DFT results

[DFT-r2SCAN] FeCoSi (Pnma): crystal density = 7.17 g/cm3, formation energy ΔE_cp relative to the most competing phases = 128 meV per atom, cohesive energy E_c = 4.95 eV per atom, N(E_F) = 0.64 per eV per atom
[Boltzmann equation in r2SCAN+U, with Ag's mass set to 27] Ag2 Mn1 Ni1 O4 (P2/m, monoclinic), temperature: 300, mass of: Ag, mass: 27.0 (remark: without scattering by spins): average lattice thermal conductivity at room temperature (BTE, r2SCAN+U) with the atomic mass of one element changed = 29.53 W/(m·K), κ_L along the highest-κ_L direction with one element's mass modified (BTE, r²SCAN+U, 300 K) = 36.39 W/(m·K), r2SCAN+U BTE phonon thermal conductivity κ_ph in the direction of poorest heat conduction at room temperature, with one element's atomic mass changed = 20.48 W/(m·K), lattice thermal conductivity anisotropy ratio κ_max/κ_min at room temperature (BTE, r2SCAN+U, one element's mass changed) = 1.78, isotopically pure κ_lat at room temperature (orientational average, phonon BTE, r²SCAN+U, mass substitution on one element) = 29.96 W/(m·K), r²SCAN+U phonon BTE thermal conductivity in the a direction at room temperature with a modified mass for one atomic species = 20.49 W/(m·K)
[r2SCAN+rVV10] Rb2HgSnSe4 (I-42m): volume = 30.0 Å³/atom
[DFT-r2SCAN] Co3GaAl3 (R-3m): ΔH_f = -0.35 eV per atom
[r2SCAN+U] Ruddlesden–Popper Sr3V2O7 (I4/mmm, tetragonal): volume = 12.6 Å³/atom
[r2SCAN with independent particles and G0W0's gap, at 589 nm] Ca3 Mo1 O6 (P21/c, monoclinic): double refraction at 589 nm (if that is longer than the direct-gap wavelength) = 0.039, index of refraction at λ = 589 nm (if hν is below the direct bandgap) = 2.14
[DFT-r2SCAN] Ho2 Rh3 Sn5(041) slab (Cmc21, orthorhombic): surface energy per unit area = 1.12 J/m2
[DFT-r2SCAN] Ge1 La2 Pt1 (P21/m, monoclinic): volume = 26.8 Å³/atom